First-principles data

Q: What does DFT (LDA) give for SrPdSb (P-6m2, No. 187) (uniaxial strain ∥ [1-100]: +3%)?
A: The volume is 25.6 Å³ per atom.

Task: estimate the DFT (r2SCAN) result for Sr2LaNbO6 (R-3, No. 148).
Answer: electron effective mass m* 0.91 m_e

Task: estimate the hybrid DFT (HSE06) result for BAl4As5 (I-4, No. 82).
Answer: theoretical Eg (direct) 2.450 eV

Q: What does hybrid DFT (HSE06) give for RbK3AuICl2 (Pm, No. 6) (remark: doubtful: it includes the strain energy of another functional's geometry)?
A: The enthalpy of mixing ΔH_mix from the P2/m end members Rb4AuICl2 and K4AuICl2 is 3.520 meV per atom.

Task: estimate the DFT (PBEsol) result for Ce2Fe3CoP4 (C222, No. 21).
Answer: incompressibility 128 GPa

Q: What does SevenNet-l3i5 (machine-learned potential) give for PdIn (Pm-3m) (-1.6% uniaxial strain along [110]) (remark: without LO-TO splitting)?
A: The highest-frequency Γ mode without LO–TO splitting is 127 cm-1.

Q: What does DFT (r2SCAN) give for La2HfZrO7 (Cm)?
A: The average high-frequency dielectric constant is 3.547 and the long-wavelength index of refraction (isotropic average) is 1.883.

Q: What does revTPSS give for SnHfO3 (R3m)?
A: The orientationally averaged effective hole mass (harmonic average) is 0.927 m_e.

Task: estimate the DFT (PBEsol) result for Ba2LaFeO6 (Fm-3m, No. 225) (remark: not the ground state; doubtful: two programs disagree under PBEsol).
Answer: lowest zone-center optical phonon frequency (negative if imaginary) -26.75 cm-1

Q: What does DFT (PBEsol) give for SrCu2Al (P63/mmc, No. 194)?
A: The volume is 20.7 Å³ per atom.

Task: estimate the DFT (r2SCAN) result for SrLi2O2 (I41/amd).
Answer: electron effective mass m* 0.46 m_e

Q: What does CHGNet 0.3.0 (machine-learned potential) give for MgB2C2 (Pnnm, No. 58) (+1.8% shear deformation between [010] and [001])?
A: The strain-induced change in total energy is 0.302 meV per atom and the stress in shear is 0.553 GPa.